Simulation summary

DFT-LDA predicts that GaBrI₂ [P1̄, No. 2] has a calculated min. direct gap of 1.598 eV. HSE gives YAl₂Ge₂ [P3̄m1, No. 164] a lowest optical phonon frequency at Γ (imaginary shown as negative) of 115.3 1/cm. r²SCAN predicts that IrAgIn2 [Pmmm] has a formation enthalpy of -0.03 eV atom⁻¹. HSE gives PdCu₂ [C2/m, No. 12] (ε_[100] = +2.4%, uniaxial) a calculated electronic band gap of 0.00 eV.